compound & case & method & remark & result \\
\hline
reaction Ru(C2H5)Cp(CO)2* + O* → Ru(C2H4)Cp(CO)2* + OH* on Ru(10-15) & - & harmonic transition-state theory on RPBE//rev-vdW-DF2 & - & common logarithm of the rate constant of the forward reaction in s⁻¹ per site, at 200 °C and unit coverages -10.2; common logarithm of the rate constant of the forward reaction in s⁻¹ per site, at 300 °C and unit coverages -6.3; common logarithm of the rate constant of the forward reaction in s⁻¹ per site, at 400 °C and unit coverages -3.5; log10 of the site-normalized backward rate constant in s⁻¹ at unit coverages, 300 °C -13.8 \\
gaseous NF2Br & name: bromodifluoroamine & CCSD(T)//ωB97X-D3(BJ) & - & IP_vert 11.53 eV \\
the asymmetric 68° grain boundary (1 -3 10)/(1 -1 -6) in Os2Al3-type Ru2Al3 & - & r²SCAN & not checked against measurements; a lower structure may exist & γ$_{GB}$ 1.67 J m-2 \\
clean (0001) surface of cobalt & bis(ethylcyclopentadienyl)ruthenium adsorbed on a full inhibitor layer of acetylacetone (enol) (bound by Hacac → C5H7O2* + ½ H2; 2.7 per nm²), less one molecule per cell,, lateral cell area: 1.47 nm² & transition-state theory on r²SCAN+rVV10 & not checked against measurements; with estimated vibrations & Arrhenius E$_{des}$ for intact molecular desorption at 250 °C 0.90 eV; log10 of the pre-exponential for desorption of the adsorbed molecule without reaction, in s⁻¹, at 250 °C 18.2; lg(k$_{des}$/s⁻¹), molecular desorption, T = 150 °C 7.5; lg(k$_{des}$/s⁻¹), molecular desorption, T = 250 °C 9.6; lg(k$_{des}$/s⁻¹), molecular desorption, T = 350 °C 11.0 \\